Simulation summary

U2Os2Zn (space group Immm) | r²SCAN | real dielectric function ε1(633 nm) 6.9 | imaginary permittivity ε″ at 633 nm 28
Sr2Pt3ZnAs4 (space group P-4m2) | r²SCAN | real dielectric function ε1(633 nm) -2.4 | imaginary permittivity ε″ at 633 nm 9.7
AgPdSe2 (space group R3m) | r²SCAN | real dielectric function ε1(633 nm) -0.13 | imaginary permittivity ε″ at 633 nm 13
MoNiB2 (space group P2_1/m) | r²SCAN | real dielectric function ε1(633 nm) 4.8 | imaginary permittivity ε″ at 633 nm 25